4H-silicon carbide, B_C-B_Si associate, 4H polytype, charge -1, spin 1/2, on the hexagonal site of Si and the quasi-cubic site of C, about Cs symmetry, nucleus: C with 1 B at 1.70 Å and 3 Si at 1.90 to 1.91 Å, 2.92 Å from the atom with the most spin, mean of 2 alike by hybrid DFT (HSE06) → isotropic ¹³C hyperfine coupling a 13.8 MHz, axial ¹³C hyperfine coupling b (A∥ = a + 2b) 5.42 MHz, net spin on the atom (in its Voronoi cell) 0.050 electrons, net s spin on the atom (in its PAW sphere) 0.003 electrons, net p spin on the atom (in its PAW sphere) 0.025 electrons